Computed values

When K2NiF4-type distrontium stannate [#139] is calculated with DFT-HSE06, the lattice parameter a is 4.059 angstrom, the unit-cell parameter c is 12.61 angstrom, the crystal density is 5.719 g/cc, the average nearest-neighbor distance is 2.144 angstrom and the average nearest-neighbor distance for strontium atoms is 2.404 angstrom. In the lab, it shows a = 4.037, c = 12.53 Å (K2MgF4 type).

When In substituting for Sn in Cs2SnHgBr6 [Fm-3m] (1 in 4) is calculated with DFT-r2SCAN (remark: doubtful: the k-mesh, or the interpolation on it, may be too coarse), the lattice parameter a is 11.35 angstrom.

We ran DFT-r2SCAN on Cu substituting for Ag in W4Ag [I4/m] (1 in 5) and found that its lattice parameter a is 7.074 angstrom, its unit-cell parameter c is 3.197 angstrom, its ⟨d⟩ from the doped site to its 14 NNs is 2.914 angstrom and its volume change per atom is -1.080 %.

We ran DFT-HSE06 on Mg6SSe5 [#12] and found that its lattice parameter a is 6.641 angstrom, its cell parameter along the b axis is 11.50 angstrom, its unit-cell parameter c is 6.638 angstrom, its crystal density is 3.979 g/cc, its average nearest-neighbor distance is 2.674 angstrom and its lattice angle β of the conventional cell is 109.5 degrees.